Simulation summary

4H-silicon carbide, defect pair of Si on the C site and O substituting for C by DFT-r2SCAN → ΔE relative to the closest pair (lowest found, q = +2, d = 4.35 Å) 0.15 eV, ΔE relative to the closest pair (lowest found, q = +2, d = 4.36 Å) 0.15 eV
monoclinic zirconia [P21/c], defect pair of Sc substituting for Zr and Nb substituting for Zr by DFT-r2SCAN → ΔE relative to the closest pair (lowest found, q = 0, d = 4.56 Å) 0.12 eV